DFT results

NbLaMg₂O₆ in R3, no. 146 by DFT (PBEsol) → formation energy -2.94 eV per atom
Rb2SeI4 in I4/mmm by RPA@r2SCAN → formation energy -1.11 eV per atom
ordered Sn₀.₅Si₀.₅O₂ in P6₃, no. 173 by r2SCAN+D3(BJ) → formation energy -2.19 eV per atom
SnAgCu in R3̄m, no. 166 by DFT (PBEsol) → formation energy 0.06 eV per atom